First-principles data

According to transition-state theory with Eckart tunneling on ωB97M-V//ωB97X-D3(BJ), the gas-phase reaction HN(CH3)2 + Si(OCH3)(OSiH3)3 → CH3OH + Si(OSiH3)3(N(CH3)2) (second reactant: a molecular model of a methoxy group; surface modeled: silica) (remark: not checked against measurements) has a log10 of the per-collision reaction probability at 100 °C in the high-pressure limit of -20.6, a log10 of the per-collision reaction probability at 200 °C in the high-pressure limit of -17.9, a log10 of the per-collision reaction probability at 300 °C in the high-pressure limit of -16.1 and a log10 of the per-collision reaction probability at 400 °C in the high-pressure limit of -14.9.
At the scalar-relativistic r2SCAN level, a pair of neutral Cr and Re atoms in vacuum (pair energy minus the sum of the isolated-atom energies, lowest state found) (remark: not checked against measurements) shows an interatomic potential at 0.3 Å of 9955.8 eV, an interatomic potential at 0.35 Å of 6627.2 eV, an interatomic potential at 0.4 Å of 4503.3 eV, an interatomic potential at 0.45 Å of 3137.6 eV, an interatomic potential at 0.5 Å of 2247.2 eV and an interatomic potential at 0.6 Å of 1219.3 eV.
According to detailed balance with unit sticking on r2SCAN+rVV10//rev-vdW-DF2, surface-bound SiFI₃ on silicon-terminated C54-TiSi₂(111) (remark: the same calculation in rev-vdW-DF2 missed its lab check on binding energies) has a log10 of the desorption rate constant in s⁻¹ at 200 °C of 11.2, a log10 of the desorption rate constant in s⁻¹ at 300 °C of 12.2 and a log10 of the desorption rate constant in s⁻¹ at 400 °C of 12.8.
According to r2SCAN-D4//ωB97X-D3(BJ), the gas-phase ion-pair dissociation e⁻ + BF(OH)₂ → B(OH)₂⁺ + F⁻ + e⁻ (remark: not checked against measurements) has a reaction threshold energy from thermochemistry at 0 K of 10.67 eV.
At the r2SCAN+rVV10 level, a 5-atom Al cluster on Ru(0001), with a quarter layer of O in hcp hollows (2×2) (remark: the slab's magnetism may be an artefact; this method missed its lab check; reactions weren't searched for, so a lower one may exist) shows an energy of the configuration with broken surface bonds relative to the lowest-energy intact one of -4.30 eV.
At the detailed balance with unit sticking on rev-vdW-DF2 level, AlCp adsorbed on Al-terminated θ-CuAl2(001) (remark: this method missed its lab check on binding energies) shows a log10 of the desorption rate constant in s⁻¹ at 200 °C of 2.9, a log10 of the desorption rate constant in s⁻¹ at 300 °C of 5.1 and a log10 of the desorption rate constant in s⁻¹ at 400 °C of 6.6.
According to CCSD(T)//ωB97X-D3(BJ), the gas-phase dissociative ionization e⁻ + ZrFCl → ZrF + Cl⁺ + 2 e⁻ (remark: not checked against measurements; a ground state's spin is unsure) has a reaction threshold energy from thermochemistry at 0 K of 17.90 eV.
At the r2SCAN + spin-orbit coupling + Boltzmann transport with a constant mean free path level, Li₂BaSi (space group Pmmn) (at the r2SCAN equilibrium geometry, lattice constants ordered a < c < b) (remark: not checked against measurements; its Fermi surface is small, so slight doping could change this greatly) shows a three-axis average of the transverse orbital MR at a field-mean free path product of 100 T nm of 1.9 %, a three-axis average of the transverse orbital MR at a field-mean free path product of 1000 T nm of 94 %, an orbital contribution to the longitudinal magnetoresistance at Bλ = 100 T nm, averaged over x, y and z of 0.20 % and an orbital contribution to the longitudinal magnetoresistance at Bλ = 1000 T nm, averaged over x, y and z of 1.9 %.
According to optB86b-vdW on r2SCAN geometries, Al on Ni's site in NiSi (space group Pnma) (rich limits set by the pure elements or spontaneous vacancies, ignoring other compounds) (remark: not checked against measurements) has a defect formation energy of dissolved Al, Ni-rich chemical potentials, bulk Al reference of 2.16 eV and a defect formation energy of dissolved Al, Si-rich chemical potentials, bulk Al reference of 1.18 eV.
According to HSE06 on r2SCAN geometries, an In atom (bonded to 5 O; to 6 O without the defect; 3.88 Å from the defect) at an O vacancy holding two H (charge 0; as two H on metals; the missing O was bonded to 1 In and 2 Ga; nearest metals Ga at 1.8 Å, In at 2.2 Å, Ga at 2.5 Å, Ga at 2.9 Å and Ga at 3.5 Å) in amorphous oxide of In and Ga in the atomic ratio 3:1 (remark: such values missed their lab check, which had only other elements; a learned potential made the glass) has a ¹¹⁵In NMR quadrupolar coupling parameter C_Q of 208 MHz.
At the DFT (LDA) level, a bilayer of WSSe (S-W-Se from the bottom) on WSSe (Se-W-S from the bottom) in AbA AbA stacking (sites labeled bottom to top, uppercase for anions and lowercase for cations) (remark: not checked against measurements) shows a stacking energy relative to AbA BcB of 70.51 meV per unit cell and a d_int (distance between the layers' facing atomic planes) of 3.652 Å.
According to DFT (r2SCAN), an O atom (bonded to 3 Ga; 3.89 Å from the defect) at an O vacancy holding two H (charge +2; as one H on metal and a hydroxyl; the missing O was bonded to 1 In and 2 Ga; nearest metals In at 2.0 Å, Ga at 2.2 Å, Ga at 2.2 Å, Ga at 3.2 Å and In at 3.3 Å) in amorphous oxide of In and Ga in the atomic ratio 1:1 (remark: such values missed their lab check; a learned potential made the glass; the structure isn't a minimum in HSE06) has a ¹⁷O quadrupolar coupling constant C_Q of 6.66 MHz and a quadrupole asymmetry parameter η of 0.23.
According to PBE0-D3(BJ)//ωB97X-D3(BJ), the gas-phase ion-pair formation e⁻ + Hmmp → (CH3)2COH⁺ + CH2OMe⁻ (rearranged) + e⁻ (parent molecule: 1-methoxy-2-methyl-2-propanol) (remark: not checked against measurements) has a reaction threshold energy from thermochemistry at 0 K of 7.77 eV.
At the r2SCAN+rVV10 level, initially bare amorphous HfO2, after replacing 5.0 O per nm² by 2 Br each (1.20 nm² cell) (remark: a rebuilt layer, which a real surface needn't reach; from a provisional projection; one patch of a glass that a learned potential made) shows a baseline mean ICOHP per surviving Hf–O back bond, prior to modification, surface Hf that goes on to bond 1 added Br of -4.39 eV and a mean ICOHP per intact Hf–O back bond in the modified surface, surface Hf carrying 1 added Br of -4.70 eV.
According to DFT (r2SCAN), F on Al's site in IrAl (space group Pm-3m) has a ΔV_rel, 216-site supercell of -2.6 Å^3, a distance from the point-defect atom to the closest iridium atom of 2.67 Å and a Bader charge of the F defect atom of -0.74 e.
At the rev-vdW-DF2//r2SCAN+rVV10 level, the reaction BuCCH → C6H10(HO)* (in which the surface's Si-O bond parts, with what it took from the surface in brackets; BuCCH = 1-hexyne) on non-crystalline SiO₂ with 4.1 surface OH groups per square nanometer (A = 1.45 nm² per cell) (remark: r2SCAN+rVV10 missed its lab check on barriers; one patch of a glass that a learned potential made; the slab has a lower form) shows an ETS − EIS, with the adsorbed state as initial state (IS) of 2.31 eV and an ETS − E(separated reactants) of 1.42 eV.